Calculated properties

At the transition-state theory on HSE06-D3(BJ)//r2SCAN+rVV10 with a ωB97M-V cluster correction level, the etch step (*Si)2(*SiCl)Si• + COF2(g) → (*Si)2(*SiCl)SiF + COF(g) (the dangling bond taking F from COF2) on Si(100)-2×1 with the dangling bond of every dimer atom saturated by one Cl (periodic slab with a lateral area of 1.18 nm²) (remark: r2SCAN+rVV10 missed its lab check on barriers; semilocal DFT tends to lower or remove radicals' barriers) shows a common logarithm of the rate in s⁻¹ per empty site for crossing the barrier from the gas at 1 Torr and 25 °C of -19.1, a common logarithm of the rate in s⁻¹ per empty site for crossing the barrier from the gas at 1 Torr and 250 °C of -9.5 and a common logarithm of the rate in s⁻¹ per empty site for crossing the barrier from the gas at 1 Torr and 600 °C of -4.2.